Calculated properties

| compound | symmetry | method | 5d-projected local density of states at the Fermi level per eV per lanthanum atom | 4f-projected local density of states at the Fermi level per eV per lanthanum atom | 4s-projected local density of states at the Fermi level per eV per arsenic atom | 4p-projected local density of states at the Fermi level per eV per arsenic atom | 4p-projected local density of states at the Fermi level per eV per selenium atom |
|---|---|---|---|---|---|---|---|
| La3As2Se | P-3m1, no. 164 | r2SCAN+rVV10 | 0.44 | 0.072 | 0.001 | 0.065 | 0.042 |